Calculated properties

HSE06 hybrid DFT predicts that SrZrF<sub>6</sub> (strontium hexafluorozirconate) in Cmme, orthorhombic has a computed VBM–CBM gap of 8.7 eV.